| formula | space group | lab value | theory | remark | calculated electronic band gap [eV] |
|---|---|---|---|---|---|
| Ba2CaO3 (barium calcium oxide) | P-3m1 | - | PBE0 | - | 4.4 |
| beta-Y2Si2O7 | C2/m | - | DD-r²SCANH with spin-orbit coupling | - | 8.3 |
| NbNa16Rb8Sb7Se32 | I-42m | - | HSEsol | - | 2.6 |
| YScO4 | Cm | - | hybrid DFT (HSE06) | - | 5.5 |
| Bi7Ru16TaO48 | P-31m | - | hybrid DFT (HSE06) | - | 0.8 |
| Sr3TeO6 (strontium orthotellurate) | R-3 | - | DFT (r2SCAN) | - | 3.5 |
| Bi2FeAlO6 (bismuth iron aluminum oxide) | Pc | - | hybrid DFT (HSE06) | - | 3.2 |
| Sm2HgO4 | C2/m | - | hybrid DFT (HSE06) | 4f levels left out | 3.8 |
| MgZnSeS | P3m1 | - | r²SCANh | - | 3.2 |
| BiMg2O4 (bismuth magnesium oxide) | C2/m | - | DFT (r2SCAN) | - | 0.0 |
| pyrochlore bismuth ruthenate | - | - | DFT-PBEsol | - | 0.0 |
| CsTmCdTe3 (cesium thulium cadmium telluride) | Cmcm | band gap 2.01 eV (orthorhombic) | an optimally tuned hybrid | 4f levels left out | 2.8 |
| monoclinic arsenic triselenide | P21/c | band gap 1.8 eV | hybrid DFT (HSE06) | - | 2.1 |
| A15 IrTi3 | - | band gap 0 eV (A15, a metal, no gap) | DFT (r2SCAN) | - | 0.0 |
| CaNiGe (calcium nickel germanide) | Pnma | - | hybrid DFT (HSE06) | - | 0.0 |
| In7TiV8O32 (indium titanium vanadium oxide) | C2/m | - | hybrid DFT (HSE06) | - | 2.1 |